## Li3TcO5 in Cc
hybrid DFT (HSE06) results
calculated least direct gap: 3.13 eV

## L12 ScGa3 in Pm-3m
DFT (PBEsol) results
magnetic moment: 0.00 μB per atom

## rhombohedral lanthanum cobalt hydride LaCoH$_{6}$ in R$\bar{3}$m
DD-r2SCANH with spin-orbit coupling results
calculated band gap: 3.56 eV

## tetragonal potassium manganese arsenide KMn$_{4}$As$_{3}$ in P4/mmm
DFT (r2SCAN) results
density: 4.56 g/cm³
cohesive energy: 3.36 eV/atom

## orthorhombic cesium titanium chloride Cs$_{2}$TiCl$_{4}$ in Cmcm
hybrid DFT (HSE06) results
calculated band gap: 2.54 eV

## orthorhombic cesium strontium chloride CsSrCl$_{3}$ in Imma
r2SCAN+rVV10 results
magnetic moment: 0.00 μB per atom

## tetragonal intermetallic Os$_{2}$Al$_{3}$ in I4/mmm
DFT (r2SCAN) results
shear modulus: 131 GPa
Young's modulus: 328 GPa

## Eu2RhSi3 in Pmm2
DFT (r2SCAN) results
shear modulus: 44 GPa
Young's modulus: 111 GPa

## orthorhombic barium copper palladium oxide Ba$_{2}$CuPdO$_{4}$ in Amm2
r2SCAN+rVV10 results
volume: 16.6 Å³ per atom

## B3SeS4 in Pm
HSE06+D3 results
calculated band gap: 2.18 eV

## orthorhombic sodium nickel iron oxide NaNi$_{2}$FeO$_{6}$ in Cmcm
DFT (r2SCAN) results
magnetic moment: 0.10 μB per atom

## tetragonal rubidium iron fluoride Rb$_{3}$Fe$_{4}$F$_{13}$ in I4/mmm
DFT (r2SCAN) results
formation energy: -2.65 eV per atom

## tetragonal magnesium manganese oxide Mg$_{2}$MnO$_{3}$ in I4/mmm
DFT (r2SCAN) results
density: 4.25 g/cm³
energy above competing phases: 38 meV/atom
cohesive energy: 5.11 eV/atom

## rhombohedral KMg$_{4}$As$_{2}$P in R$\bar{3}$m
hybrid DFT (HSE06) results
calculated least direct gap: 1.58 eV

## (PH4)(H2PO2) in Cmme
r2SCAN+D4 results
magnetic moment: 0.00 μB per atom

## orthorhombic gadolinium chromium beryllium boride GdCrBeB$_{6}$ in Imm2
DFT (PBE) results
shear modulus: 156 GPa
Young's modulus: 371 GPa

## rhombohedral intermetallic Yb$_{3}$LuMg$_{3}$Al in R$\bar{3}$m
DFT (r2SCAN) results
magnetic moment: 0.00 μB per atom

## Na2PbSnO4 in P2/c
DFT (r2SCAN) results
formation energy: -1.63 eV per atom

## monoclinic neodymium iron oxide Nd$_{2}$FeO$_{5}$ in C2
r2SCAN+U results
remark: 4f moments left out
largest atomic moment: 3.93 μB
magnetisation: 0.00 T
lead of parallel spins over the best other order: -28 meV per magnetic atom

## NbI3Br2 in P63/mmc
optB86b-vdW results
density: 4.10 g/cm³

## Ta3Tc3BP2 in P-62m, compare: mixture
BEEF-vdW results
formation energy in BEEF-vdW: -0.640 eV per atom
spread of the formation energy over BEEF-vdW's ensemble: 0.141 eV per atom
spread of the energy above the mixture of its competing phases: 44 meV per atom
share of the ensemble in which it lies below the mixture of its competing phases: 31 %

## monoclinic cesium titanium selenide Cs$_{2}$TiSe$_{3}$ in C2/m
DFT (PBE) results
formation energy: -1.30 eV per atom

## monoclinic potassium ruthenium bromide K$_{2}$RuBr$_{6}$ in C2/m
r2SCAN+rVV10 results
density: 4.14 g/cm³
energy above competing phases: -59 meV/atom
cohesive energy: 3.07 eV/atom

## PrIr₄B₄ in No. 86
DFT (PBE) results
shear modulus: 83 GPa
Young's modulus: 223 GPa